DFT results

Q: What does PET-OMAD-S (machine-learned potential) give for the (110) face of C49 HfSi2 (7.1 Å film)?
A: The surface energy per unit area is 2.01 J/m^2.

Q: What does SevenNet-0+D3(BJ) (machine-learned potential) give for AlI3O9 (space group P63)?
A: The volume is 14.0 Å^3/atom.

Task: estimate the GGA-PBEsol result for MnS2 (space group Pa-3, No. 205).
Answer: volume 13.4 Å^3/atom

Q: What does PBE+D3(BJ) give for a nanosheet of BaZrTe6 (space group Amm2, No. 38) (2 layers)?
A: The cleavage energy is 0.55 J/m^2.

Task: estimate the optB86b-vdW result for a neutral carbon self-interstitial in 4H-SiC (32-atom cell, C-rich) (remark: doubtful: it includes the strain energy of another functional's geometry).
Answer: defect formation enthalpy ΔH_f 6.58 eV

Q: What does PBE0@PBE give for the (11-20) face of TlAlPAs (space group P3m1, No. 156) (6.2 Å film)?
A: The electron affinity χ is 4.08 eV.

Task: estimate the HSE06@PBE result for the (100) face of α-LiFeO2-type LiInO2 (4.3 Å film).
Answer: calculated smallest direct gap 3.524 eV

Task: estimate the r²SCAN result for a sulfur dopant on a nitrogen site (site 4 of 4) in α-Si3N4 (space group P31c, No. 159) (1 in 16).
Answer: total magnetization of the cell 0.999 Bohr magnetons and largest local magnetic moment (spin contribution) 0.051 Bohr magnetons

Task: estimate the PBE+D3(BJ) result for a nanosheet of alpha-AuSe (1 layer).
Answer: average nearest-neighbor distance 2.478 Å, vertical height h between the lowest and highest atoms 4.920 Å, lattice parameter along the a axis 3.796 Å and lattice constant b 11.94 Å

Q: What does rev-vdW-DF2 give for a neutral aluminum vacancy in γ-HAlO2 (space group Cmc21, No. 36) (32-atom cell)?
A: The total magnetization of the cell is 3 Bohr magnetons and the largest local magnetic moment (spin contribution) is 0.375 Bohr magnetons.

Q: What does r²SCAN give for the (11-20) surface of BaMgC2O6 (space group R-3m) (10.2 Å film)?
A: The ionization potential (IP) is 6.81 eV.

Task: estimate the GGA-PBE result for the (11-20) face of Al2O3 (space group R3m, No. 160) (6.0 Å film).
Answer: electron affinity χ 2.45 eV
When Al2O3 (phase not stated) is measured, the electron affinity is 1.92 eV.

Task: estimate the PET-MAD-S 1.6 (machine-learned potential) result for the (001) surface of C49 TiSi2 (space group Cmcm) (8.9 Å film).
Answer: surface energy per unit area 1.88 J/m^2

Task: estimate the PBE+D3 result for H substituting for O in α-quartz GeO2 (space group P3121) (1 in 18) (remark: doubtful: it includes the strain energy of another functional's geometry).
Answer: substitution energy 3.44 eV

Task: estimate the WC result for Sn2SiGeO8 (space group Pmmm, No. 47).
Answer: average electron effective mass 0.18 mₑ

Q: What does PBE+D3(BJ) give for Bi2TeSe (space group P3m1, No. 156)?
A: The lattice parameter along the a axis is 4.323 Å and the cell length c is 23.17 Å.